DFT results

Formula & System & Method & Remark & σn (direct multiphonon, 300 K, q = +1) [cm²] \\
\hline
4H-SiC & native C interstitial next to Sc replacing Si (C_i–Sc_Si), on the quasi-cubic site of Si, net spin 0 μB at charge +1 and 1 μB at charge 0 & r2SCAN + one-dimensional multiphonon theory with HSE06 coupling & from an extrapolated curve; other routes probably dominate; such values missed their lab check badly, and real capture can be far faster & 1.5e-16 \\